First-principles data

Compound  Symmetry  Case  Theory  Result
CsInW2O8  P-3m1  -  PET-OMat-S (machine-learned potential)  incompressibility 26 GPa
Na<sub>2</sub>TaBiO<sub>6</sub>  #146  under 4 GPa  r2SCAN  lowest optical-branch frequency at the BZ center (negative for an imaginary mode) 65.96 cm⁻¹; mean high-frequency relative permittivity 4.944; orientationally averaged refractive index in the long-wavelength limit 2.223; n<sub>e</sub> − n<sub>o</sub> 0.020